Computed values

Ti4MoGeSi2 [Imm2], +2.4% biaxial strain in the (001) plane by AM05 → density of states within about 0.2 eV of the Fermi level 0.654 states/eV per atom
NiGe2 [Fm-3m] by r2SCAN → density of states within about 0.2 eV of the Fermi level 0.344 states/eV per atom, mean Fermi velocity 8.343 10⁵ m/s, shear modulus (Hill average) 36.47 GPa, Young's modulus (Hill average) 99.59 GPa, elastic constant C11 167.7 GPa, elastic constant C12 100.8 GPa
bcc Mo by AM05 → density of states within about 0.2 eV of the Fermi level 0.613 states/eV per atom, mean Fermi velocity 8.047 10⁵ m/s
hexagonal WC [P6̄m2] by LDA → density of states within about 0.2 eV of the Fermi level 0.148 states/eV per atom, shear modulus (Hill average) 307.4 GPa, Young's modulus (Hill average) 744.6 GPa, elastic constant C11 764.5 GPa, elastic constant C12 258.9 GPa, elastic constant C13 200.9 GPa [experiment: shear modulus = 274 GPa (δ-WC, hexagonal), Young's modulus = 696 GPa (simple hexagonal), C11 = 720 GPa (single crystal), C12 = 254 GPa (single crystal), C13 = 267 GPa (single crystal)]
Np1 Pd2 Si2 [I4/mmm] by LDA (remark: not the ground state) → density of states within about 0.2 eV of the Fermi level 2.142 states/eV per atom, spin polarisation near the Fermi level 66.40 %, largest spin moment on one atom 3.346 μB
Ba2Pt2Au2BiAsSn2 [Pm] by SOGGA11 (remark: doubtful) → density of states within about 0.2 eV of the Fermi level 0.305 states/eV per atom
VMo8 [I4/mmm], +1.6% biaxial strain in the (001) plane by BEEF-vdW → density of states within about 0.2 eV of the Fermi level 0.593 states/eV per atom, energy relative to the unstrained cell 11.53 meV/atom, mean in-plane stress, positive in tension 7.305 GPa
MgMnIrPt [F-43m] by PBEsol (remark: not the ground state) → density of states within about 0.2 eV of the Fermi level 0.604 states/eV per atom, mean Fermi velocity 2.166 10⁵ m/s, spin polarisation near the Fermi level 79.62 %, shear modulus (Hill average) 76.83 GPa, Young's modulus (Hill average) 202.3 GPa, elastic constant C11 234.7 GPa